We ran r²SCAN+rVV10 on Cs2O6Zn5 (P-4m2, tetragonal) and found that its energy of formation is -1.51 eV/atom.

When sulvanite-type Cu3Se4Ta is calculated with r²SCAN, the energy of formation is -0.60 eV/atom.